Calculated properties

| Formula | Space group | Method | Remark | E − E(P63/mmc ordering) [meV/atom] |
|---|---|---|---|---|
| Lu$_{2}$AsTe | P$\bar{3}$m1, no. 164 | HISS+SOC | doubtful: it includes the strain energy of another functional's geometry | 107.9 |